Simulation summary

1. CdI2-type germanium diiodide (P3̄m1): Boltzmann equation in r²SCAN+rVV10 mean fractional phonon linewidth at T = 300 K from r²SCAN Boltzmann transport calculations 13.80 %
2. LiNiMnO₄ (Imma), start: r²SCAN+U: DFT (r²SCAN+U) r²SCAN+U bandgap before the G₀W₀ correction 0.52 eV